Simulation summary

1. clean Rh(111), S atom (in C4H9S; bonded to C, and to 3 Rh of the surface) of reacted BuSH (split into C4H9S (on Rh) and H (on Rh)), surface coverage 1.01 nm⁻²: r2SCAN+rVV10 (remark: other products may be lower) d(S–C) 1.85 Å, shortest S–Rh bond length to the surface 2.22 Å, longest S–Rh bond length to the surface 2.24 Å, height above the topmost non-hydrogen atom of the adsorbate-free surface 1.6 Å
2. half-monolayer (2×1) phase of O in triply coordinated sites on Mo(110), S atom (in CH3S; bonded to C, and to 3 Mo of the surface) of reacted MeSH (split into CH3S (on Mo) and H (on Mo)), surface coverage 0.89 nm⁻²: r2SCAN+rVV10 (remark: other products may be lower) d(S–C) 1.83 Å, shortest S–Mo bond length to the surface 2.40 Å, longest S–Mo bond length to the surface 2.51 Å, height above the topmost non-hydrogen atom of the adsorbate-free surface 0.7 Å
3. bare CoSi2(111), ending in a Si-Co-Si trilayer, S atom (bonded to C, and to Si of the surface) of intact adsorbed COS, coverage 0.91 per nm²: r2SCAN+rVV10 (remark: at best metastable, as a reacted form is lower) d(S–C) 1.73 Å, interatomic distance of the S-Si bond (adsorbate to substrate) 2.24 Å, height above the topmost non-hydrogen atom of the adsorbate-free surface 2.1 Å
4. bare Si(100), with buckled dimers (p(2×2)), S atom (bonded to 2 C) of intact adsorbed thiophene, coverage 0.85 per nm²: r2SCAN+rVV10 d(S–C) 1.83 Å, height above the topmost non-hydrogen atom of the adsorbate-free surface 2.4 Å
5. bare (010) face of beta-Ga2O3, S atom (in C2H5S; bonded to C, and to 2 Ga of the surface) of reacted EtSH (split into C2H5S (on Ga) and H (on O)), surface coverage 0.73 nm⁻²: r2SCAN+rVV10 (remark: the surface is metastable, as it has a lower form; other products may be lower) d(S–C) 1.84 Å, shortest S–Ga bond length to the surface 2.33 Å, longest S–Ga bond length to the surface 2.38 Å, height above the topmost non-hydrogen atom of the adsorbate-free surface 1.6 Å
6. hydroxylated monoclinic ZrO2 (-111) facet with 4.5 μ-OH groups per nm², S atom (in C6H5S; bonded to C, and to Zr of the surface; accepting an H bond from O) of reacted PhSH (split into C6H5S (on Zr) and H (on O)), surface coverage 0.75 nm⁻²: r2SCAN+rVV10 (remark: other products may be lower) d(S–C) 1.76 Å, interatomic distance of the S-Zr bond (adsorbate to substrate) 2.73 Å, r(H···A) as hydrogen-bond acceptor from O–H 2.03 Å, height above the topmost non-hydrogen atom of the adsorbate-free surface 1.5 Å
7. Ru(0001), with a quarter layer of O in hcp hollows (2×2), S atom (bonded to C, and to 2 Ru of the surface) of intact adsorbed COS, coverage 0.99 per nm²: r2SCAN+rVV10 (remark: partly dissociated, with a bond stretched by over 18%; at best metastable, as a reacted form is lower) d(S–C) 1.84 Å, shortest S–Ru bond length to the surface 2.36 Å, longest S–Ru bond length to the surface 2.37 Å, height above the topmost non-hydrogen atom of the adsorbate-free surface 0.9 Å
8. bare W(110), S atom (in C4H9S; bonded to C, and to 3 W of the surface) of reacted BuSH (split into C4H9S (on W) and H (on W)), coverage 0.88 per nm²: r2SCAN+rVV10 (remark: other products may be lower) d(S–C) 1.85 Å, shortest S–W bond length to the surface 2.40 Å, longest S–W bond length to the surface 2.45 Å, height above the topmost non-hydrogen atom of the adsorbate-free surface 1.7 Å